First-principles data

formula	space group	case	theory	remark	result
Nb2N	P-31m	Cu on Nb's site, rich limits set by the pure elements or spontaneous vacancies, ignoring other compounds	RPBE on r²SCAN geometries	not checked against measurements	solution energy (Nb-rich, Cu from bulk Cu) 2.45 eV; solution energy (N-rich, Cu from bulk Cu) 1.23 eV
SiO$_{2}$ in a low-density amorphous state	-	one HCl molecule, at one cell's lowest site, centred 3.29 Å from the nearest atom of the undisturbed glass, closest contact H to O 2.01 Å	r²SCAN on r²SCAN+rVV10 geometries	not checked against measurements; the glass is a bond-switching model	solution energy (from the free gas, negative if bound) -0.23 eV
Ti$_{2}$CN	I4$_{1}$/amd	Al dopant on a N site (Al$_{\mathrm{N}}$), an ordered alloy	optB86b-vdW on r²SCAN geometries	not checked against measurements	solution energy (against bulk Al and N2) 7.73 eV
Ir interstitial in hydrogenated amorphous silicon carbonitride (a-SiCN:H, 39 at.% H)	-	charge +1, Fermi level at mid-gap, mean over cells' lowest sites	DD-PBE0 on r²SCAN geometries	not checked against measurements; the glass is a bond-switching model; the glass settled further in some cells	solution energy (against a free Ir atom) -4.43 eV
Bi interstitial in hydrogenated amorphous silicon carbonitride (a-SiCN:H, 39 at.% H)	-	charge 0, mean over cells' lowest sites	PBEsol on r²SCAN geometries	not checked against measurements; the glass is a bond-switching model; the glass settled further in some cells	solution energy (against bulk Bi) 1.73 eV; solution energy (against a free Bi atom) -1.17 eV
TaN	P-6m2	F trapped at a vacancy of N, F next to 6 Ta and 8 N, including the vacancy's formation, F taken from HF with release of H2, removed N referred to the pure element	RPBE on rescaled r²SCAN geometries	not checked against measurements	solution energy (without zero-point energy) 5.40 eV; solution energy (with zero-point energy from r2SCAN) 5.35 eV
HfN	Fm$\bar{3}$m	W dopant on a Hf site (W$_{\mathrm{Hf}}$)	r²SCAN	not checked against measurements	solution energy (against bulk W and bulk Hf) 3.70 eV